{"formula": "TiVSiGe", "sg": "Pm", "case": "substitutional Zn on the Ge site, under -0.8% of biaxial strain in the (010) plane (on the ordered crystal's own axes), 1 in 6", "xc": "GGA-PBEsol", "cell length a [Å]": 2.778, "cell parameter along the b axis [Å]": 3.706, "lattice parameter c [Å]": 5.601, "average nearest-neighbor distance at the 12-coordinate dopant site [Å]": 2.719, "lattice volume change on a per-atom basis [%]": 0.184}